1. monoclinic Sn3SiSeO7 (C2): PBEsol calculated VBM–CBM gap 0.57 eV
2. rhombohedral FrICl2 (R-3m), (10-10) surface, t_film = 10.9 Å: LAK CBM depth below vacuum 3.36 eV
3. IrRhCo2 (I-4m2), (100) surface, 3.6 Å film: HSE06 N(E) within ~0.2 eV of E_F 0.440 states/eV per atom, spin polarization ratio near the Fermi energy -50.28 %, highest spin moment of any atom 2.314 Bohr magnetons
4. tetragonal Y2AgZn4Al3 (P-4m2): r2SCAN lattice constant a 4.159 angstrom, unit-cell parameter c 10.74 angstrom
5. monoclinic Ag2Pd3Sn (C2/m), (010) surface, t_film = 6.2 Å: r2SCAN surface energy γ 1.19 J/m^2
6. tetragonal zircon BiVO4 (I41/amd), Y at the vanadium position, substitution level 1/6: r2SCAN lattice constant a 7.219 angstrom, unit-cell parameter c 6.654 angstrom, mean dopant–neighbour distance over the 4 closest atoms 2.120 angstrom, ΔV/V (per-atom volumes) 0.924 %
7. MgCd2Se3 (P-3m1), (10-10) surface, 10.3 Å film: HSE06 CBM depth below vacuum 4.23 eV
8. orthorhombic ordered V3W0.5Mo0.5 (Amm2), neutral H interstitial defect, cell size N_atoms = 32: optB88-vdW N(E) within ~0.4 eV of E_F 1.213 states/eV per atom